Simulation summary

[PBEsol ΔSCF on r²SCAN+rVV10 geometries] clean (100) surface of TiN, surface Ti atom (bonded to 5 N, and to N of the adsorbate; 0.1 Å below the adsorbate-free surface's top heavy atom; one of 2 alike) beside intact adsorbed N2H4, coverage 0.86 per nm² (remark: its lab check passed, but had no case like this; the hole is probably overscreened in this small cell): EB(Ti 2p3/2) − EB(substrate Ti 2p3/2) = 0.10 eV